Task: estimate the LDA (VWN) result for cubic Au12Zn3Cu in Im-3m, #229 ((001) biaxial strain, ε = +2.4%) (remark: doubtful: the k-mesh, or the interpolation on it, may be too coarse).
Answer: density of states within about 0.4 eV of the Fermi level 0.328 states/eV per atom